compound, symmetry, system, functional, remark, result
amorphous Ga₂O₃ (a-Ga₂O₃), -, "O atom (neighbours Ga at 2.11 Å (which has 5 O), Ga at 2.13 Å (5 O), Ga at 2.24 Å (6 O); H at 0.979 Å; 0.98 Å from the defect) at interstitial H (charge 0; as a hydroxyl; nearest metals Ga at 2.2 Å, Ga at 2.6 Å, Ga at 2.7 Å, Ga at 2.7 Å and Ga at 2.7 Å)", LAK on r2SCAN geometries, a learned potential made the glass; this form is never the stable one in HSE06, net s spin on the atom (in its PAW sphere) 0.004 electrons; net p spin on the atom (in its PAW sphere) 0.056 electrons
the gas-phase dissociative electron attachment e⁻ + SiF3(NHtBu) → SiF3 + NHtBu⁻, -, -, ωB97M-V//ωB97X-D3(BJ), not checked against measurements, thermochemical threshold energy at 0 K 4.21 eV
"H/Si(001)-(2×1), H-covered everywhere but the reaction site", -, "reaction SiCl4(g) → SiCl3* + Cl* (dissociative adsorption; SiCl3 goes to the Ge atom and Cl to the Si atom) at neighbouring atoms of two dimers in one row (bare Si and bare Ge), 2.36 nm² surface cell", transition-state theory on rev-vdW-DF2//r2SCAN+rVV10, r2SCAN+rVV10 missed its lab check on barriers, "log10 of the rate of crossing the barrier in s⁻¹ (from the gas at 1 Torr, per free site, 400 °C) 2.4; log10 of the rate of crossing the barrier in s⁻¹ (from the gas at 1 Torr, per free site, 600 °C) 2.4; log10 of the rate of crossing the barrier in s⁻¹ (from the gas at 1 Torr, per free site, 800 °C) 2.4; log10 of the rate of crossing the barrier in s⁻¹ (from the gas at 1 Torr, per free site, 1000 °C) 2.4; log10 of the rate constant of crossing the barrier in s⁻¹ (from the adsorbed state, 400 °C) 11.0; log10 of the rate constant of crossing the barrier in s⁻¹ (from the adsorbed state, 600 °C) 11.3"
"Hf₀.₅Zr₀.₅O₂ (T phase, P42/nmc symmetry)", -, "epitaxially strained to the (111) plane of the polar phase at -3% biaxial strain, in its own lowest-energy orientation, single Hf₁₆Zr₁₆O₆₄ SQS", HSE06 on r2SCAN+rVV10 geometries, "not checked against measurements; the tetragonal cell is distorted, and is tetragonal only on average", theoretical band gap 6.11 eV
clean α-Al₂O₃(0001), -, "surface O atom (bonded to 2 Al, and to C of the adsorbate; 0.2 Å above the adsorbate-free surface's top heavy atom) beside intact adsorbed CF3COOH, surface coverage 0.73 nm⁻²", HSE06 ΔSCF on r2SCAN+rVV10 geometries, "its lab check passed, but had no case like this; at best metastable, as a reacted form is lower; a bond of the surface opens", "core-level O 1s binding energy (from the vacuum level of the adsorbate-free surface, calibrated to one measured line) 536.88 eV; core-level O 1s binding-energy shift (relative to the substrate's own line) 1.64 eV"
wurtzite GaN, -, "fluorine-fluorine pair (F_N–F_N), charge 0, atom: F with 3 Ga at 1.92 to 2.35 Å and 1 F at 2.46 Å, part of the defect", DFT-r2SCAN, -, Bader charge of F (ground state) -0.82 e
gas-phase reaction Al(CH3CH(CH3)O)(CH3)2 + Si(OH)3(Si(OH)3) → Al(Si(OH)3)(CH3)2 + Si(OH)3(OCH(CH3)2), -, "second reactant: a molecular model of an oxygen vacancy, which is an Si-Si bond; surface modeled: silica", transition-state theory with Eckart tunneling on PBE0-D3(BJ)//ωB97X-D3(BJ), "not checked against measurements; the pair has a much lower bound form, so the molecule may stay on the site instead; another of the model's groups binds in the highest saddle, which may lie too low; overstated, as the saddle lies below the reactants", "log10 of the rate constant in cm³ molecule⁻¹ s⁻¹ (100 °C, high-pressure limit) -15.4; log10 of the rate constant in cm³ molecule⁻¹ s⁻¹ (200 °C, high-pressure limit) -16.0; log10 of the rate constant in cm³ molecule⁻¹ s⁻¹ (300 °C, high-pressure limit) -16.3; log10 of the rate constant in cm³ molecule⁻¹ s⁻¹ (400 °C, high-pressure limit) -16.6"
gas-phase reaction Nb(NtBu)(OMe)3 → Nb(NtBu)(OMe)2 + OMe, -, -, a collision-limit estimate on CCSD(T)//PBE0-D3(BJ), not checked against measurements, log10 of an upper bound on the high-pressure rate constant in s⁻¹ (200 °C) -28.9; log10 of an upper bound on the high-pressure rate constant in s⁻¹ (300 °C) -20.3; log10 of an upper bound on the high-pressure rate constant in s⁻¹ (400 °C) -14.3
unsupported (011) nanosheet comprising 8 cationic layers of orthorhombic Pca21-Hf₀.₅Zr₀.₅O₂, -, "polarization along c, alternating Hf and Zr planes, 3 O replaced by NH per 37 Å² cell on each surface", PBEsol on r2SCAN+rVV10 geometries, not checked against measurements; it may have no barrier to the lower form; sensitive to the arrangement of H; only metastable, vacuum level at the polarization's positive face minus that at its negative face -0.67 eV
W(CH₃)₆/t-WSi₂(112) (Si-terminated), -, -, optB88-vdW//rev-vdW-DF2, the same calculation in rev-vdW-DF2 missed its lab check, "adsorption energy (negative if bound) -0.73 eV; formation energy (against W(s), CH4(g) and H2(g)) 6.27 eV"
isolated neutral Al–Hg diatomic system, -, "lowest electronic state found, head-on collision, vs. center-of-mass energy", scalar-relativistic CCSD(T), not checked against measurements, distance of closest approach (at 1 eV) 2.133 Å; distance of closest approach (at 3 eV) 1.912 Å; distance of closest approach (at 10 eV) 1.625 Å; distance of closest approach (at 30 eV) 1.349 Å; distance of closest approach (at 100 eV) 1.062 Å; distance of closest approach (at 300 eV) 0.816 Å
reaction RhCp(CO)2* → RhCp(CO)* + CO* on Rh(111) precovered with 1.3 (Cp) per nm², -, surface cell area 1.57 nm², RPBE//rev-vdW-DF2, -, energy of the transition state relative to the gas-phase reactant -1.24 eV
aqueous cleavage of the Si-O bond of SiF3-OSiH3 (a cluster model of SiO2) by water (helped by NH4⁺), -, "3 added explicit waters, c(etchant) = 1 mol/L, along the associative path", ωB97M-V/SMD//B3LYP-D4, this method missed its lab check, "Gibbs energy barrier at 25 °C (largest rise from the reactants or any minimum reached first) 42.0 kJ/mol; log10 of the Eyring rate per bond in s⁻¹ (25 °C, 1 mol/L of etchant) 5.4; log10 of the second-order Eyring rate constant per bond in L mol⁻¹ s⁻¹ (25 °C, dilute limit) 5.4"
bare Cu(111), -, "reaction HfCp(NMe2)3 → C11H22HfN3* + H* (by C-H scission; HfCp(NMe2)3 = (cyclopentadienyl)tris(dimethylamido)hafnium) at a full inhibitor layer of acetic acid (bound by AcOH → C2H3O2* + ½ H2; 6.7 per nm²), less one molecule per cell,, 1.48 nm² cell", rev-vdW-DF2//r2SCAN+rVV10, not checked against measurements; an unconfirmed saddle, "transition-state energy (relative to the separated reactants) 0.77 eV; activation barrier (from the adsorbed state) 1.26 eV; shift of the transition-state energy by the inhibitor (inhibited less uninhibited surface, each at its best site) 1.11 eV"
the reaction SiBrCl2* → SiCl2* + Br* on Si/Ti-terminated C54-TiSi2(131) (axes a < b < c), -, -, rev-vdW-DF2, not checked against measurements, reaction energy (each species adsorbed separately) -1.10 eV
an isolated pair of neutral Cu and Ta atoms, -, "lowest electronic state found, head-on collision, by centre-of-mass energy", scalar-relativistic PBE0, not checked against measurements, distance of closest approach (at 300 eV) 0.856 Å; distance of closest approach (at 1000 eV) 0.648 Å; distance of closest approach (at 3000 eV) 0.4735 Å
amorphous InGaZnO₄ quenched at 3 K/ps, -, "Zn atom (bonded to 4 O; 3.06 Å from the defect) at interstitial H (charge -1; as a hydroxyl; nearest metals Ga at 2.4 Å, Zn at 2.6 Å, Ga at 2.6 Å, In at 2.7 Å and In at 2.9 Å)", DFT-r2SCAN, "not checked against measurements; a learned potential made the glass; metals trap two of the electrons, and in HSE06 such forms are almost never as stable as charge +1; includes a lasting rearrangement of the glass; without the cell's charged background, about 0.2 eV higher per unit of positive charge; with the core hole its sign may differ", initial-state Zn 1s binding-energy shift (relative to its element's mean in the defect-free film) -0.33 eV; initial-state Zn 1s binding-energy shift (relative to the same atom without the defect) -0.21 eV
methylated amorphous SiO₂ with 2.8 Si-CH₃/nm² and 1.4 OH/nm² (model of SiOCH), -, "reaction O-H* + Si(OH)(OtBu)3 → O-Si(OtBu)3* + H2O (Si(OH)(OtBu)3 = tris(tert-butoxy)(hydroxy)silane), 1.45 nm² supercell", ωB97M-V//r2SCAN+rVV10, r2SCAN+rVV10 missed its lab check on barriers; one patch of a glass that a learned potential made; the slab may have a lower form, activation barrier (from the adsorbed state) 1.65 eV; transition-state energy (relative to the separated reactants) 0.50 eV
beta-Si₃N₄, P6₃/m, "yttrium-for-silicon substitution, total spin moment of 1 μB in the 0 charge state and 0 μB in the -1 charge state", HISS, such values missed their lab check, "relaxation energy (charge 0, from the geometry of charge -1) 0.86 eV; Huang Rhys factor (charge 0, from the geometry of charge -1) 12; effective phonon energy (charge 0, along the 0/-1 configuration coordinate) 64 meV; relaxation energy (charge -1, from the geometry of charge 0) 0.98 eV; Huang Rhys factor (charge -1, from the geometry of charge 0) 12; effective phonon energy (charge -1, along the 0/-1 configuration coordinate) 72 meV"
a free-standing (010) film of 6 cation layers cut from monoclinic (P21/c) ZrO2, -, with 2 × (O replaced by NH) on each face per 27 Å² cell, one-shot HSE06 on r2SCAN+rVV10 orbitals and geometries, this method missed its lab check; sensitive to the arrangement of H; the k-mesh can miss a band edge, "ionisation energy (from the bulk band edge, mean of both faces) 6.67 eV"
isolated neutral H–Re diatomic system, -, lowest electronic state identified, scalar-relativistic r2SCAN, -, highest occupied orbital energy (0.3 Å apart) -5.30 eV; highest occupied orbital energy (0.35 Å apart) -5.30 eV; highest occupied orbital energy (0.4 Å apart) -5.29 eV; highest occupied orbital energy (0.45 Å apart) -5.28 eV; highest occupied orbital energy (0.5 Å apart) -5.26 eV; highest occupied orbital energy (0.6 Å apart) -5.20 eV
"AlN:P (wurtzite, 4.17% of anion sites substituted)", -, "Al₄₈P₂N₄₆ supercell, zero stress", DFT-HSE06, the same calculation in r2SCAN+rVV10 missed its lab check, optical permittivity perpendicular to c 4.32; optical permittivity along c 4.57
CCHCH(O)CHC adsorbed on Ir(111), -, -, optB88-vdW//rev-vdW-DF2, the same calculation in rev-vdW-DF2 missed its lab check, "formation energy (against CH4(g), H2O(g) and H2(g)) 5.64 eV"
dissociative electron capture by gaseous SnFBr to give SnBr⁻ and atomic fluorine, -, -, CCSD(T)//ωB97X-D3(BJ), not checked against measurements, thermochemical threshold energy at 0 K 3.62 eV
wurtzite GaN with Ca on 12.5% of the cation sites and Zr on 12.5% of the cation sites, -, "stress-free, one quasi-random Ga36Ca6Zr6N48 cell", r2SCAN+rVV10, not checked against measurements, electromechanical coupling kt² 6.9 %
substitutional P on the Sc sublattice at the L12 Al₃Sc Σ11[1-10](113) STGB, -, "solute at the most compressed Sc site of the GB, 1 atom per 1.11 nm²", DFT-r2SCAN, not checked against measurements; the solute relaxes over 1 Å off that site, segregation energy from a substitutional site in bulk Al3Sc (negative if bound) -0.32 eV
bare (100) face of TiN vs. amorphous SiO₂ with 4.1 OH per nm², -, "initial uptake of Mo(C6H6)2 after the inhibitor acetylacetone (enol) (100 Pa; a full layer wherever it stays), precursor pressure at the surface 10 Pa", transition-state theory on r2SCAN+rVV10 (no better than guessing on published processes), "this method missed its lab check on sticking probabilities; first steps on ideal surfaces, not a film's selectivity; one patch of a glass that a learned potential made; the limits are for a further step that takes 1 s or no time; the slab has a lower form; this approach missed its lab check on selectivity; uptake on SiO2 may be too low; uptake on TiN(100) is rough", lower limit of log10 of the uptake rate on TiN(100) over that on SiO2 (150 °C) -40.4; lower limit of log10 of the uptake rate on TiN(100) over that on SiO2 (250 °C) -32.6; lower limit of log10 of the uptake rate on TiN(100) over that on SiO2 (350 °C) -27.2; upper limit of log10 of the uptake rate on TiN(100) over that on SiO2 (150 °C) -37.5; upper limit of log10 of the uptake rate on TiN(100) over that on SiO2 (250 °C) -27.6; upper limit of log10 of the uptake rate on TiN(100) over that on SiO2 (350 °C) -20.9
"tetragonal (P42/nmc) HfO₂ with Zr on 25% of the cation sites, the dopants occupying adjacent cation planes in turn, normal to the c axis of the polar phase", -, "Hf₂₄Zr₈O₆₄ supercell, zero stress", r2SCAN+rVV10, -, effective coordination number of Zr 6.8; mean bond length of Zr 2.158 Å; effective coordination number of Hf 6.6; mean bond length of Hf 2.138 Å; effective coordination number of O 3.3; mean bond length of O 2.143 Å
reaction [SiO₂(OH)₂]²⁻ + C₂H₆O₂ ⇌ [SiO₂(C₂H₅O₂)(OH)]²⁻ + H₂O in aqueous solution, -, "ligand, in any protonation state: ethylene glycol", PBE0-D3(BJ)/SMD//B3LYP-D4 with 12 explicit outer waters, "not checked against measurements, and ωB97M-V/SMD's mean absolute error on binding constants is 1.8 log units", log10 of the equilibrium constant at 25 °C 0.9
Al, Fm-3m, "free-standing 1 nm diameter [110] nanowire, 14 atoms per repeat", RPBE on rescaled r2SCAN geometries, -, density of states at the Fermi level 0.611 states/(eV atom)
silicon (100)-(2×1) with a single hydrogen on each dimer atom, -, "etch step (*Ge)(*Si)(*SiH)SiF + HF(g) → (*Ge)(*SiH)SiF2 + *SiH (HF breaking the Si-Si back bond; Ge in place of one of the site's Si neighbours), 1.18 nm² surface cell", ωB97M-V//r2SCAN+rVV10 with a CCSD(T) cluster correction, r2SCAN+rVV10 missed its lab check on barriers, activation barrier (from the adsorbed state) 1.90 eV; transition-state energy (relative to the separated reactants) 1.56 eV; reverse barrier 2.37 eV
gas-phase reaction AlCl(NMe2)2 → Al(NMe2)2 + Cl, -, -, a collision-limit estimate on PBE0-D3(BJ), not checked against measurements, log10 of an upper bound on the high-pressure rate constant in s⁻¹ (200 °C) -37.8; log10 of an upper bound on the high-pressure rate constant in s⁻¹ (300 °C) -28.2; log10 of an upper bound on the high-pressure rate constant in s⁻¹ (400 °C) -21.5